Simulation summary

Formula & Symmetry & Theory & Magnetic moment per atom [μ_B/atom] \\
\hline
AlInAu$_2$Th & P4/nmm & r²SCAN & 0.00 \\
AlInBaO$_4$ & P6$_3$ & r²SCAN & 0.00 \\
Al$_4$AuCu$_3$O$_8$ & R-3m & r²SCAN & 0.00 \\
Zr9N10 & R3m & r²SCAN & 0.00 \\
BaLaCuTiO6 & Pma2 & r²SCAN+U & 0.00 \\
Ga$_3$BiO$_6$F$_2$ & Cmmm & optB86b-vdW & 0.00 \\
WZr$_8$Sc$_3$N$_{12}$ & C2/m & r²SCAN & 0.00 \\
Na$_3$Ge$_5$TaO$_{14}$ & P321 & r²SCAN & 0.00 \\
Al4SnSb2Te & P-42m & r²SCAN & 0.00 \\
Re$_2$Mo$_3$C & P4$_1$32 & GGA-PBEsol & 0.00 \\
Rb4NaTiWO3F9 & Pm & r²SCAN & 0.00 \\
Ti$_3$ZnN$_2$ & P6$_3$/mmc & r²SCAN & 0.00 \\